Relaxed structures from a DFT study of Ru(dmbd)(CO)3 adsorbed on Al-terminated RuAl(100) precovered with 6.2 CH3 per nm²

They can include metastable forms and reference structures, such as a clean host or a free molecule. Learned potentials proposed many of the starting structures, and made any amorphous part.

A slab (Al72C19H40O3Ru55), relaxed in rev-vdW-DF2 with the first 72 atoms held:
189
Lattice="12.6974 0 0 0 12.6974 0 0 0 30" pbc="T T F"
Al 0 0 6
Al 4.233 0 6
Al 8.465 0 6
Al 2.116 2.116 6
Al 6.349 2.116 6
Al 10.581 2.116 6
Al 0 4.233 6
Al 4.233 4.233 6
Al 8.465 4.233 6
Al 2.116 6.349 6
Al 6.349 6.349 6
Al 10.581 6.349 6
Al 0 8.465 6
Al 4.233 8.465 6
Al 8.465 8.465 6
Al 2.116 10.581 6
Al 6.349 10.581 6
Al 10.581 10.581 6
Ru 2.116 0 7.496
Ru 6.349 0 7.496
Ru 10.581 0 7.496
Ru 0 2.116 7.496
Ru 4.233 2.116 7.496
Ru 8.465 2.116 7.496
Ru 2.116 4.233 7.496
Ru 6.349 4.233 7.496
Ru 10.581 4.233 7.496
Ru 0 6.349 7.496
Ru 4.233 6.349 7.496
Ru 8.465 6.349 7.496
Ru 2.116 8.465 7.496
Ru 6.349 8.465 7.496
Ru 10.581 8.465 7.496
Ru 0 10.581 7.496
Ru 4.233 10.581 7.496
Ru 8.465 10.581 7.496
Al 0 0 8.993
Al 4.233 0 8.993
Al 8.465 0 8.993
Al 2.116 2.116 8.993
Al 6.349 2.116 8.993
Al 10.581 2.116 8.993
Al 0 4.233 8.993
Al 4.233 4.233 8.993
Al 8.465 4.233 8.993
Al 2.116 6.349 8.993
Al 6.349 6.349 8.993
Al 10.581 6.349 8.993
Al 0 8.465 8.993
Al 4.233 8.465 8.993
Al 8.465 8.465 8.993
Al 2.116 10.581 8.993
Al 6.349 10.581 8.993
Al 10.581 10.581 8.993
Ru 2.116 0 10.489
Ru 6.349 0 10.489
Ru 10.581 0 10.489
Ru 0 2.116 10.489
Ru 4.233 2.116 10.489
Ru 8.465 2.116 10.489
Ru 2.116 4.233 10.489
Ru 6.349 4.233 10.489
Ru 10.581 4.233 10.489
Ru 0 6.349 10.489
Ru 4.233 6.349 10.489
Ru 8.465 6.349 10.489
Ru 2.116 8.465 10.489
Ru 6.349 8.465 10.489
Ru 10.581 8.465 10.489
Ru 0 10.581 10.489
Ru 4.233 10.581 10.489
Ru 8.465 10.581 10.489
Al 2.112 2.121 11.976
Al 6.345 2.122 11.961
Al 10.589 2.123 11.97
Al 0.002 4.23 11.992
Al 4.228 4.229 11.986
Al 8.469 4.224 11.986
Al 2.118 6.349 11.96
Al 6.349 6.365 11.953
Al 10.579 6.357 11.956
Al 0.001 8.466 11.983
Al 4.231 8.463 11.987
Al 8.465 8.46 11.987
Al 2.118 10.581 11.986
Al 6.348 10.578 11.977
Al 10.579 10.581 11.98
Al 0 12.695 11.957
Al 4.232 12.691 11.955
Al 8.466 12.69 11.955
Ru 2.119 -0.001 13.463
Ru 8.479 2.143 13.531
Ru 0.021 2.16 13.536
Ru 4.196 2.153 13.529
Ru 6.349 4.234 13.505
Ru 10.579 4.216 13.533
Ru 4.232 6.346 13.466
Ru 8.465 6.342 13.471
Ru 0.001 6.353 13.458
Ru 2.116 8.52 13.537
Ru 6.348 8.529 13.534
Ru 10.58 8.526 13.534
Ru 0 10.524 13.535
Ru 4.233 10.526 13.543
Ru 8.463 10.523 13.542
Ru 6.347 12.675 13.459
Ru 10.58 12.686 13.468
Ru 2.121 4.189 13.55
Al 6.333 2.099 14.737
Al 2.116 6.356 14.708
Al 6.348 6.381 14.709
Al 10.583 6.372 14.709
Al 0.006 12.685 14.698
Al 4.23 12.687 14.712
Al 8.462 12.679 14.712
Al 10.607 2.089 14.845
Al 2.104 2.074 15.08
Al 4.244 4.27 15.071
Al 8.458 4.26 15.064
Al 12.695 4.287 15.062
Al 0.001 8.417 15.077
Al 4.228 8.413 15.079
Al 8.467 8.411 15.078
Al 2.116 10.628 15.082
Al 6.348 10.616 15.085
Al 10.581 10.623 15.075
O 10.602 1.895 16.862
C 2.08 1.838 17.071
C 8.404 4.296 17.066
C 4.392 4.37 17.066
C 12.645 4.506 17.053
C 4.246 8.147 17.064
C 8.457 8.15 17.066
C 12.675 8.173 17.066
C 2.105 10.871 17.071
C 6.351 10.949 17.063
C 10.578 10.937 17.055
H 2.916 1.21 17.424
H 1.147 1.33 17.378
H 5.216 5.036 17.374
H 0.834 5.052 17.421
H 7.737 5.087 17.449
H 11.761 5.082 17.38
H 9.311 7.531 17.395
H 0.855 7.601 17.414
H 3.363 7.574 17.399
H 5.134 7.577 17.389
H 7.542 7.629 17.399
H 11.78 7.616 17.395
H 1.212 11.431 17.398
H 2.984 11.445 17.413
H 5.455 11.519 17.37
H 9.683 11.507 17.364
H 11.459 11.532 17.358
H 7.229 11.552 17.362
H 8.034 3.341 17.48
H 4.596 3.38 17.508
H 9.398 4.481 17.51
H 3.475 4.755 17.543
H 2.135 2.794 17.611
H 12.622 3.545 17.587
H 4.249 9.095 17.621
H 8.507 9.098 17.621
H 12.678 9.131 17.605
H 2.109 9.916 17.615
H 6.373 10.032 17.669
H 10.591 10.011 17.65
C 10.632 1.794 18.037
H 0.457 0.456 19.392
H 0.602 2.413 19.63
H 12.073 11.732 19.798
Ru 10.689 1.587 19.895
C 12.315 0.084 19.983
C 9.3 0.26 20.101
O 8.498 12.142 20.229
C 12.523 2.755 20.316
C 9.532 3.043 20.419
H 12.449 3.842 20.392
O 8.883 3.936 20.746
C 12.091 0.577 21.318
C 12.201 1.993 21.495
H 11.279 11.415 22.032
C 11.716 12.339 22.433
H 11.662 3.72 22.66
C 11.953 2.673 22.813
H 12.624 12.056 22.99
H 11.009 0.081 23.148
H 11.179 2.18 23.415
H 0.188 2.675 23.402

A slab (Al72C19H40O3Ru55), relaxed in rev-vdW-DF2 with the first 72 atoms held:
189
Lattice="12.6974 0 0 0 12.6974 0 0 0 30" pbc="T T F"
Al 0 0 6
Al 4.233 0 6
Al 8.465 0 6
Al 2.116 2.116 6
Al 6.349 2.116 6
Al 10.581 2.116 6
Al 0 4.233 6
Al 4.233 4.233 6
Al 8.465 4.233 6
Al 2.116 6.349 6
Al 6.349 6.349 6
Al 10.581 6.349 6
Al 0 8.465 6
Al 4.233 8.465 6
Al 8.465 8.465 6
Al 2.116 10.581 6
Al 6.349 10.581 6
Al 10.581 10.581 6
Ru 2.116 0 7.496
Ru 6.349 0 7.496
Ru 10.581 0 7.496
Ru 0 2.116 7.496
Ru 4.233 2.116 7.496
Ru 8.465 2.116 7.496
Ru 2.116 4.233 7.496
Ru 6.349 4.233 7.496
Ru 10.581 4.233 7.496
Ru 0 6.349 7.496
Ru 4.233 6.349 7.496
Ru 8.465 6.349 7.496
Ru 2.116 8.465 7.496
Ru 6.349 8.465 7.496
Ru 10.581 8.465 7.496
Ru 0 10.581 7.496
Ru 4.233 10.581 7.496
Ru 8.465 10.581 7.496
Al 0 0 8.993
Al 4.233 0 8.993
Al 8.465 0 8.993
Al 2.116 2.116 8.993
Al 6.349 2.116 8.993
Al 10.581 2.116 8.993
Al 0 4.233 8.993
Al 4.233 4.233 8.993
Al 8.465 4.233 8.993
Al 2.116 6.349 8.993
Al 6.349 6.349 8.993
Al 10.581 6.349 8.993
Al 0 8.465 8.993
Al 4.233 8.465 8.993
Al 8.465 8.465 8.993
Al 2.116 10.581 8.993
Al 6.349 10.581 8.993
Al 10.581 10.581 8.993
Ru 2.116 0 10.489
Ru 6.349 0 10.489
Ru 10.581 0 10.489
Ru 0 2.116 10.489
Ru 4.233 2.116 10.489
Ru 8.465 2.116 10.489
Ru 2.116 4.233 10.489
Ru 6.349 4.233 10.489
Ru 10.581 4.233 10.489
Ru 0 6.349 10.489
Ru 4.233 6.349 10.489
Ru 8.465 6.349 10.489
Ru 2.116 8.465 10.489
Ru 6.349 8.465 10.489
Ru 10.581 8.465 10.489
Ru 0 10.581 10.489
Ru 4.233 10.581 10.489
Ru 8.465 10.581 10.489
Al 10.571 2.119 11.941
Al 10.584 10.581 11.948
Al 4.245 0.002 11.976
Al 8.454 0 11.986
Al 2.126 2.132 11.951
Al 6.359 2.126 11.976
Al 0.007 4.248 11.985
Al 4.24 4.237 12.012
Al 8.45 4.227 11.993
Al 6.325 6.339 11.989
Al 2.123 6.352 11.976
Al 10.586 6.365 11.966
Al 8.463 8.442 11.981
Al 0.002 8.463 11.996
Al 4.233 8.453 12.003
Al 2.1 10.566 11.956
Al 6.348 10.58 11.959
Al 0.016 12.692 11.97
Ru 10.616 12.689 13.449
Ru 2.121 0.002 13.475
Ru 4.26 2.096 13.487
Ru 8.456 2.114 13.516
Ru 12.695 2.116 13.467
Ru 10.589 4.239 13.46
Ru 2.107 4.282 13.512
Ru 8.417 6.337 13.507
Ru 0.044 6.355 13.549
Ru 2.107 8.425 13.514
Ru 6.352 8.425 13.526
Ru 10.587 8.501 13.498
Ru 8.477 10.543 13.456
Ru 4.23 10.591 13.464
Ru 12.659 10.593 13.513
Ru 6.34 0.013 13.552
Ru 6.35 4.254 13.561
Ru 4.218 6.345 13.557
Al 2.123 2.141 14.701
Al 10.579 2.107 14.717
Al 10.578 6.365 14.71
Al 2.098 10.563 14.708
Al 6.363 10.565 14.736
Al 6.363 2.144 14.885
Al 10.556 10.613 14.899
Al 8.503 12.657 14.876
Al 0.041 0.017 15.04
Al 8.502 4.244 15.043
Al 12.679 4.212 15.046
Al 8.489 8.425 15.035
Al 4.227 8.51 15.04
Al 4.21 4.177 15.059
Al 6.302 6.338 15.099
Al 2.136 6.362 15.111
Al 12.679 8.494 15.073
Al 4.199 12.687 15.05
O 10.128 11.074 16.73
C 9.23 11.959 16.741
O 6.552 2.043 16.876
C 0.116 0.074 17.039
C 3.992 3.671 16.993
C 12.526 3.92 17.019
C 8.885 4.22 17.008
C 8.763 8.322 17.014
C 4.215 8.96 16.995
C 3.923 12.666 17.037
H 4.065 2.578 17.092
C 6.174 6.369 17.089
C 2.152 6.459 17.102
C 12.542 8.746 17.055
H 11.908 3.033 17.235
H 9.673 3.481 17.225
H 5.087 9.593 17.239
H 3.01 0.525 17.306
H 8.76 7.272 17.345
H 9.718 8.768 17.321
H 3.315 9.545 17.258
H 11.763 9.473 17.328
H 0.733 0.915 17.399
H 2.999 3.966 17.365
H 9.283 5.191 17.351
H 5.146 6.133 17.393
H 2.046 7.497 17.434
H 3.779 11.639 17.406
H 11.818 0.188 17.494
C 7.259 1.305 17.506
H 0.807 3.731 17.492
H 3.091 6.078 17.523
H 6.416 7.357 17.5
H 0.789 9.134 17.474
H 0.549 11.844 17.454
H 4.748 0.413 17.612
H 8.025 3.981 17.648
H 12.063 4.767 17.553
H 6.838 5.636 17.564
H 1.329 5.886 17.55
H 12.318 7.806 17.587
H 7.96 8.826 17.573
H 4.743 4.102 17.673
H 4.244 8.095 17.668
Ru 8.376 0.116 18.379
H 5.852 11.34 18.368
H 7.323 10.269 18.608
C 6.856 11.239 18.78
C 9.733 1.384 18.87
H 9.203 10.319 19.158
O 10.543 2.071 19.321
C 9.429 11.281 19.619
H 10.486 11.422 19.857
C 7.116 11.947 20.006
H 5.174 0.173 20.056
C 8.477 11.949 20.456
C 6.013 12.663 20.733
H 6.339 0.91 21.188
H 5.63 12.017 21.543
H 9.982 0.208 21.662
C 8.909 12.676 21.699
H 8.357 0.911 21.87
H 8.743 12.024 22.573

A slab (Al72C19H40O3Ru55), relaxed in rev-vdW-DF2 with the first 72 atoms held:
189
Lattice="12.6974 0 0 0 12.6974 0 0 0 30" pbc="T T F"
Al 0 0 6
Al 4.233 0 6
Al 8.465 0 6
Al 2.116 2.116 6
Al 6.349 2.116 6
Al 10.581 2.116 6
Al 0 4.233 6
Al 4.233 4.233 6
Al 8.465 4.233 6
Al 2.116 6.349 6
Al 6.349 6.349 6
Al 10.581 6.349 6
Al 0 8.465 6
Al 4.233 8.465 6
Al 8.465 8.465 6
Al 2.116 10.581 6
Al 6.349 10.581 6
Al 10.581 10.581 6
Ru 2.116 0 7.496
Ru 6.349 0 7.496
Ru 10.581 0 7.496
Ru 0 2.116 7.496
Ru 4.233 2.116 7.496
Ru 8.465 2.116 7.496
Ru 2.116 4.233 7.496
Ru 6.349 4.233 7.496
Ru 10.581 4.233 7.496
Ru 0 6.349 7.496
Ru 4.233 6.349 7.496
Ru 8.465 6.349 7.496
Ru 2.116 8.465 7.496
Ru 6.349 8.465 7.496
Ru 10.581 8.465 7.496
Ru 0 10.581 7.496
Ru 4.233 10.581 7.496
Ru 8.465 10.581 7.496
Al 0 0 8.993
Al 4.233 0 8.993
Al 8.465 0 8.993
Al 2.116 2.116 8.993
Al 6.349 2.116 8.993
Al 10.581 2.116 8.993
Al 0 4.233 8.993
Al 4.233 4.233 8.993
Al 8.465 4.233 8.993
Al 2.116 6.349 8.993
Al 6.349 6.349 8.993
Al 10.581 6.349 8.993
Al 0 8.465 8.993
Al 4.233 8.465 8.993
Al 8.465 8.465 8.993
Al 2.116 10.581 8.993
Al 6.349 10.581 8.993
Al 10.581 10.581 8.993
Ru 2.116 0 10.489
Ru 6.349 0 10.489
Ru 10.581 0 10.489
Ru 0 2.116 10.489
Ru 4.233 2.116 10.489
Ru 8.465 2.116 10.489
Ru 2.116 4.233 10.489
Ru 6.349 4.233 10.489
Ru 10.581 4.233 10.489
Ru 0 6.349 10.489
Ru 4.233 6.349 10.489
Ru 8.465 6.349 10.489
Ru 2.116 8.465 10.489
Ru 6.349 8.465 10.489
Ru 10.581 8.465 10.489
Ru 0 10.581 10.489
Ru 4.233 10.581 10.489
Ru 8.465 10.581 10.489
Al 10.582 2.12 11.946
Al 10.581 6.344 11.944
Al 2.112 2.108 11.95
Al 6.352 2.104 11.953
Al 0.001 4.232 11.987
Al 4.234 4.234 11.976
Al 8.465 4.232 11.985
Al 2.112 6.356 11.95
Al 6.351 6.362 11.954
Al 0.009 8.473 11.993
Al 4.235 8.48 12.007
Al 8.457 8.473 11.992
Al 2.129 10.579 11.978
Al 6.336 10.582 11.981
Al 10.575 10.582 11.96
Al 0.006 12.691 11.991
Al 4.234 12.683 12.007
Al 8.459 12.689 11.994
Ru -0.001 2.122 13.491
Ru 4.234 2.132 13.466
Ru 8.464 2.121 13.485
Ru 2.119 4.232 13.502
Ru 6.349 4.232 13.505
Ru 10.582 4.232 13.504
Ru 4.235 6.337 13.467
Ru 8.463 6.343 13.482
Ru 12.696 6.343 13.488
Ru 2.115 8.487 13.523
Ru 6.359 8.513 13.533
Ru 10.58 8.468 13.471
Ru 0.019 10.585 13.537
Ru 8.415 10.58 13.547
Ru 2.11 12.672 13.514
Ru 6.357 12.654 13.53
Ru 10.584 12.696 13.476
Ru 4.25 10.581 13.574
Al 2.12 2.104 14.722
Al 6.348 2.093 14.725
Al 10.58 2.112 14.726
Al 2.118 6.358 14.721
Al 6.35 6.373 14.722
Al 10.578 6.353 14.72
Al 10.564 10.582 14.727
Al 2.136 10.579 14.892
Al 12.682 0.016 15.045
Al 4.224 0.052 15.034
Al 4.238 4.235 15.049
Al 4.234 8.42 15.046
Al 12.675 8.452 15.024
Al 8.491 0.02 15.055
Al 0.006 4.232 15.052
Al 8.463 4.234 15.052
Al 8.492 8.44 15.054
Al 6.327 10.588 15.12
C 8.721 0.205 17.04
C 12.618 0.157 17.043
C 4.124 0.435 17.002
C 4.226 7.977 17.01
C 8.731 8.211 17.036
C 12.575 8.338 17.023
O 2.081 10.554 16.958
C 0.027 4.245 17.057
C 4.249 4.24 17.053
C 8.462 4.23 17.054
C 6.242 10.636 17.113
H 3.285 1.114 17.243
H 3.593 7.09 17.186
H 9.604 0.823 17.28
H 9.506 7.455 17.254
H 5.042 0.925 17.373
H 11.969 0.985 17.376
H 11.935 7.504 17.359
H 5.243 7.71 17.355
H 0.92 0.356 17.467
H 7.855 0.686 17.527
H 4.628 3.29 17.463
H 8.819 3.27 17.465
H 0.556 3.37 17.473
H 11.705 4.236 17.483
H 3.238 4.388 17.472
H 7.447 4.393 17.458
H 4.888 5.043 17.459
H 9.104 5.022 17.475
H 0.531 5.144 17.453
H 7.81 7.869 17.54
H 0.879 8.17 17.451
H 9.05 9.142 17.536
H 12.171 9.26 17.477
H 5.234 10.362 17.455
H 6.455 11.64 17.501
H 8.869 11.929 17.537
H 12.235 11.938 17.526
H 6.947 9.94 17.589
H 3.994 12.226 17.604
H 3.872 8.771 17.684
C 2.119 10.486 18.137
H 1.403 7.004 19.13
H 3.143 7.085 19.518
H 12.628 8.79 19.785
C 2.131 7.151 19.937
Ru 2.22 10.567 20.017
C 3.961 11.411 20.04
O 4.993 11.887 20.221
C 1.127 12.127 20.301
O 0.461 0.335 20.544
H 2.007 6.313 20.644
C 0.618 9.139 20.558
H 4.633 8.042 20.732
C 1.871 8.436 20.668
C 2.858 9.035 21.514
H 0.123 9.521 21.453
C 4.241 8.465 21.666
H 4.942 9.232 22.022
C 2.463 10.24 22.198
H 4.225 7.658 22.418
H 1.48 10.307 22.666
H 3.247 10.781 22.732

A slab (Al72C19H40O3Ru55), relaxed in rev-vdW-DF2 with the first 72 atoms held:
189
Lattice="12.6974 0 0 0 12.6974 0 0 0 30" pbc="T T F"
Al 0 0 6
Al 4.233 0 6
Al 8.465 0 6
Al 2.116 2.116 6
Al 6.349 2.116 6
Al 10.581 2.116 6
Al 0 4.233 6
Al 4.233 4.233 6
Al 8.465 4.233 6
Al 2.116 6.349 6
Al 6.349 6.349 6
Al 10.581 6.349 6
Al 0 8.465 6
Al 4.233 8.465 6
Al 8.465 8.465 6
Al 2.116 10.581 6
Al 6.349 10.581 6
Al 10.581 10.581 6
Ru 2.116 0 7.496
Ru 6.349 0 7.496
Ru 10.581 0 7.496
Ru 0 2.116 7.496
Ru 4.233 2.116 7.496
Ru 8.465 2.116 7.496
Ru 2.116 4.233 7.496
Ru 6.349 4.233 7.496
Ru 10.581 4.233 7.496
Ru 0 6.349 7.496
Ru 4.233 6.349 7.496
Ru 8.465 6.349 7.496
Ru 2.116 8.465 7.496
Ru 6.349 8.465 7.496
Ru 10.581 8.465 7.496
Ru 0 10.581 7.496
Ru 4.233 10.581 7.496
Ru 8.465 10.581 7.496
Al 0 0 8.993
Al 4.233 0 8.993
Al 8.465 0 8.993
Al 2.116 2.116 8.993
Al 6.349 2.116 8.993
Al 10.581 2.116 8.993
Al 0 4.233 8.993
Al 4.233 4.233 8.993
Al 8.465 4.233 8.993
Al 2.116 6.349 8.993
Al 6.349 6.349 8.993
Al 10.581 6.349 8.993
Al 0 8.465 8.993
Al 4.233 8.465 8.993
Al 8.465 8.465 8.993
Al 2.116 10.581 8.993
Al 6.349 10.581 8.993
Al 10.581 10.581 8.993
Ru 2.116 0 10.489
Ru 6.349 0 10.489
Ru 10.581 0 10.489
Ru 0 2.116 10.489
Ru 4.233 2.116 10.489
Ru 8.465 2.116 10.489
Ru 2.116 4.233 10.489
Ru 6.349 4.233 10.489
Ru 10.581 4.233 10.489
Ru 0 6.349 10.489
Ru 4.233 6.349 10.489
Ru 8.465 6.349 10.489
Ru 2.116 8.465 10.489
Ru 6.349 8.465 10.489
Ru 10.581 8.465 10.489
Ru 0 10.581 10.489
Ru 4.233 10.581 10.489
Ru 8.465 10.581 10.489
Al 6.343 2.103 11.944
Al 10.587 2.101 11.947
Al 2.118 2.123 11.955
Al 0.016 4.234 11.981
Al 4.226 4.228 11.97
Al 8.477 4.239 11.97
Al 2.112 6.356 11.956
Al 6.355 6.368 11.962
Al 10.571 6.364 11.954
Al 4.236 8.464 11.981
Al 8.455 8.476 12.014
Al 12.692 8.482 11.999
Al 2.109 10.59 11.979
Al 6.358 10.567 11.997
Al 10.583 10.573 11.995
Al 4.236 12.687 11.964
Al 8.471 12.678 11.988
Al 12.684 12.687 11.994
Ru 4.249 6.347 13.444
Ru 0.004 2.133 13.488
Ru 4.238 2.14 13.494
Ru 8.462 2.123 13.458
Ru 2.114 4.238 13.55
Ru 6.38 4.239 13.466
Ru 10.593 4.232 13.475
Ru 8.435 6.338 13.495
Ru 12.694 6.351 13.473
Ru 2.107 8.528 13.512
Ru 10.578 8.506 13.517
Ru 4.233 10.531 13.513
Ru 10.575 12.644 13.506
Ru 2.079 12.68 13.489
Ru 6.391 12.662 13.511
Ru 6.338 8.479 13.561
Ru 0.012 10.582 13.587
Ru 8.457 10.577 13.578
Al 6.357 2.113 14.728
Al 10.578 2.093 14.702
Al 2.126 6.388 14.716
Al 10.566 6.37 14.71
Al 4.235 12.677 14.699
Al 2.112 2.094 14.752
Al 4.263 4.262 14.909
Al 6.338 6.346 14.882
Al 8.511 4.225 15.031
Al 4.204 8.418 15.046
Al 8.489 0.037 15.064
Al 12.661 0.035 15.058
Al 12.675 4.257 15.055
Al 0.011 8.435 15.072
Al 8.453 8.423 15.08
Al 2.14 10.635 15.095
Al 6.331 10.579 15.102
Al 10.578 10.563 15.101
O 6.005 5.828 16.714
H 3.289 1.995 16.758
C 5.161 4.909 16.809
C 12.62 0.449 17.022
C 8.585 0.508 17.009
C 8.641 4.19 17.026
C 12.492 4.379 17.049
C 3.943 7.993 16.991
C 8.435 8.036 17.046
C 0.128 8.094 17.043
C 2.443 11.035 17.04
H 5.083 1.462 17.121
H 8.272 1.555 17.145
H 3.469 6.996 17.065
C 10.49 10.483 17.092
C 6.191 10.718 17.092
H 2.323 12.118 17.207
H 11.652 0.892 17.314
H 0.696 1.193 17.27
H 11.613 4.993 17.313
H 7.615 7.36 17.331
H 1.011 7.48 17.292
H 9.374 7.538 17.349
H 3.47 10.772 17.329
H 9.617 0.434 17.387
H 1.843 2.993 17.376
H 9.516 3.608 17.362
H 8.742 5.203 17.448
H 11.945 7.542 17.416
H 10.653 9.459 17.445
H 5.738 11.68 17.39
H 12.336 3.398 17.529
H 7.752 3.74 17.494
H 0.661 4.861 17.533
H 3.275 8.695 17.507
H 5.578 9.916 17.525
H 9.504 10.802 17.455
C 2.83 2.573 17.577
H 4.881 7.92 17.564
H 0.204 9.018 17.635
H 7.178 10.663 17.574
H 11.24 11.123 17.572
H 8.341 8.935 17.668
H 1.759 10.522 17.736
H 0.096 12.279 17.673
H 7.96 12.58 17.661
C 5.378 1.861 18.103
H 6.428 1.685 18.342
Ru 4.461 3.873 18.33
C 3.097 2.135 18.928
C 3.282 5.213 19.022
C 4.447 1.769 19.203
C 5.86 4.49 19.454
O 2.557 5.962 19.515
H 1.217 2.845 19.698
H 1.541 1.127 19.982
C 2.007 2.127 19.959
O 6.695 4.815 20.181
C 4.919 1.343 20.562
H 4.764 0.256 20.674
H 5.995 1.531 20.675
H 2.37 2.354 20.969
H 4.387 1.844 21.381

A slab (Al72C19H40O3Ru55), relaxed in rev-vdW-DF2 with the first 72 atoms held:
189
Lattice="12.6974 0 0 0 12.6974 0 0 0 30" pbc="T T F"
Al 0 0 6
Al 4.233 0 6
Al 8.465 0 6
Al 2.116 2.116 6
Al 6.349 2.116 6
Al 10.581 2.116 6
Al 0 4.233 6
Al 4.233 4.233 6
Al 8.465 4.233 6
Al 2.116 6.349 6
Al 6.349 6.349 6
Al 10.581 6.349 6
Al 0 8.465 6
Al 4.233 8.465 6
Al 8.465 8.465 6
Al 2.116 10.581 6
Al 6.349 10.581 6
Al 10.581 10.581 6
Ru 2.116 0 7.496
Ru 6.349 0 7.496
Ru 10.581 0 7.496
Ru 0 2.116 7.496
Ru 4.233 2.116 7.496
Ru 8.465 2.116 7.496
Ru 2.116 4.233 7.496
Ru 6.349 4.233 7.496
Ru 10.581 4.233 7.496
Ru 0 6.349 7.496
Ru 4.233 6.349 7.496
Ru 8.465 6.349 7.496
Ru 2.116 8.465 7.496
Ru 6.349 8.465 7.496
Ru 10.581 8.465 7.496
Ru 0 10.581 7.496
Ru 4.233 10.581 7.496
Ru 8.465 10.581 7.496
Al 0 0 8.993
Al 4.233 0 8.993
Al 8.465 0 8.993
Al 2.116 2.116 8.993
Al 6.349 2.116 8.993
Al 10.581 2.116 8.993
Al 0 4.233 8.993
Al 4.233 4.233 8.993
Al 8.465 4.233 8.993
Al 2.116 6.349 8.993
Al 6.349 6.349 8.993
Al 10.581 6.349 8.993
Al 0 8.465 8.993
Al 4.233 8.465 8.993
Al 8.465 8.465 8.993
Al 2.116 10.581 8.993
Al 6.349 10.581 8.993
Al 10.581 10.581 8.993
Ru 2.116 0 10.489
Ru 6.349 0 10.489
Ru 10.581 0 10.489
Ru 0 2.116 10.489
Ru 4.233 2.116 10.489
Ru 8.465 2.116 10.489
Ru 2.116 4.233 10.489
Ru 6.349 4.233 10.489
Ru 10.581 4.233 10.489
Ru 0 6.349 10.489
Ru 4.233 6.349 10.489
Ru 8.465 6.349 10.489
Ru 2.116 8.465 10.489
Ru 6.349 8.465 10.489
Ru 10.581 8.465 10.489
Ru 0 10.581 10.489
Ru 4.233 10.581 10.489
Ru 8.465 10.581 10.489
Al 6.353 2.114 11.948
Al 10.579 2.111 11.95
Al 6.353 10.583 11.948
Al 10.579 10.586 11.95
Al -0.001 0 11.987
Al 4.229 0 11.985
Al 8.467 0 11.993
Al 2.115 2.131 11.96
Al 0.009 4.239 12
Al 4.223 4.241 12
Al 8.464 4.234 11.983
Al 2.118 6.349 11.978
Al 6.335 6.349 11.957
Al 10.596 6.349 11.956
Al 0.009 8.458 12.001
Al 4.223 8.456 12
Al 8.463 8.464 11.983
Al 2.115 10.566 11.96
Ru 2.112 0 13.508
Ru 6.35 0 13.496
Ru 10.58 0 13.508
Ru 0.003 2.112 13.488
Ru 4.229 2.112 13.48
Ru 8.466 2.118 13.505
Ru 6.355 4.234 13.482
Ru 10.573 4.234 13.477
Ru 0.049 6.348 13.545
Ru 4.19 6.349 13.545
Ru 8.464 6.349 13.507
Ru 6.354 8.463 13.482
Ru 10.572 8.463 13.476
Ru 0.003 10.586 13.489
Ru 4.229 10.585 13.48
Ru 8.466 10.579 13.505
Ru 2.116 4.279 13.552
Ru 2.115 8.418 13.553
Al 2.116 2.14 14.742
Al 6.344 2.119 14.729
Al 10.585 2.121 14.733
Al 6.327 6.349 14.734
Al 10.605 6.349 14.727
Al 2.116 10.557 14.743
Al 6.344 10.578 14.728
Al 10.585 10.576 14.734
Al 4.226 -0.001 15.03
Al 8.46 0 15.057
Al 12.695 0 15.059
Al 4.262 4.205 15.059
Al 8.467 4.24 15.054
Al 12.664 4.211 15.059
Al 2.124 6.348 15.139
Al 4.261 8.492 15.059
Al 8.465 8.457 15.054
Al 12.662 8.485 15.058
C 4.515 3.963 17.034
C 12.361 4.023 17.03
C 4.509 8.74 17.035
C 12.345 8.664 17.028
C 4.284 12.691 17.024
C 0.003 0.009 17.056
C 8.435 -0.001 17.061
C 8.476 4.25 17.055
C 2.218 6.347 17.127
C 8.468 8.441 17.055
H 5.194 3.115 17.242
H 11.478 3.388 17.233
H 11.466 9.304 17.226
H 5.177 9.597 17.241
H 1.034 0.05 17.448
H 5.329 12.633 17.376
H 9.454 0.001 17.488
H 3.848 0.907 17.459
H 7.917 0.886 17.469
H 12.168 0.881 17.475
H 8.764 3.272 17.479
H 7.482 4.495 17.467
H 4.963 4.851 17.513
H 9.184 4.994 17.46
H 12.164 4.994 17.517
H 3.263 6.362 17.463
H 9.218 7.741 17.461
H 12.136 7.692 17.508
H 4.967 7.858 17.515
H 7.488 8.135 17.461
H 8.694 9.433 17.483
H 3.749 11.83 17.459
H 7.921 11.807 17.469
H 12.235 11.801 17.484
H 0.513 3.561 17.559
H 3.572 3.755 17.566
H 1.75 5.453 17.563
H 1.725 7.227 17.564
H 3.563 8.938 17.564
H 0.496 9.115 17.567
O 2.059 2.25 19.21
O 2.007 10.43 19.176
H 5.879 0.95 19.371
H 5.838 11.546 19.374
C 2.348 1.375 19.911
C 2.312 11.288 19.889
H 5.358 2.434 20.206
H 5.253 10.088 20.212
C 5.795 1.436 20.351
C 5.731 11.067 20.355
H 6.815 1.577 20.746
H 6.744 10.884 20.752
Ru 2.874 12.664 21.096
C 4.984 0.636 21.334
C 4.954 11.903 21.335
H 4.052 2.373 22.224
H 3.943 10.209 22.222
C 4.154 1.29 22.317
C 4.094 11.287 22.317
C 1.356 12.68 22.272
O 0.478 12.688 23.02
H 4.14 0.933 23.349
H 4.097 11.642 23.349
